{"compound": "Pb3ZrTi2O9", "space_group": "P4mm, tetragonal", "system": "neutral lead on the titanium site (site 1 of 2), 30-atom supercell", "method": "GGA-PBE", "computed max. energy gap near EF [eV]": 1.518, "computed HOMO-LUMO gap [eV]": 1.518}
{"compound": "ordered Sc0.25In0.5Al0.25N", "space_group": "P-42m, tetragonal", "system": "cadmium at the indium position, 25% Cd-doped", "method": "HSE", "computed max. energy gap near EF [eV]": 1.276, "computed HOMO-LUMO gap [eV]": 0.000, "net spin magnetic moment per cell [μ_B]": 1, "maximum local spin moment [μ_B]": 0.200}